r2SCAN+rVV10 gives the band of the bend of OH bonded to Si (mixed with the torsion of OH bonded to Si; symmetric N-C stretch of CH3 bonded to N; the 3rd highest in wavenumber of 3 such; one mode per cell) at the reacting site after the step O-H* + SiMe2(NMe2)2 → O-SiMe(NMe2)2* + CH4 on amorphous SiO2 with 4.1 OH/nm² (1.5 nm² supercell) (remark: such values missed their lab check in r2SCAN+rVV10; one small patch, and a learned potential made the glass; the product may have lower forms) a harmonic vibrational frequency of 951 cm^-1.